Computed values

1. Ga for Si in plane 2 (site 1, with 1 Ti and 4 Si as neighbours) at a contact of amorphous Ti0.50Si0.50 on Si, wide sample 1: r2SCAN (unrelaxed) impurity segregation energy from the bulk -1.07 eV, electron SBH shift 0.0854 eV
2. Sn-on-Si substitution with 7 Ti and 2 Si neighbours in the film of the a-Ti₀.₆₂Si₀.₃₈-on-Si contact (site 10, sample 4): PET-MAD (a learned potential, unrelaxed) impurity segregation energy from the bulk 1.39 eV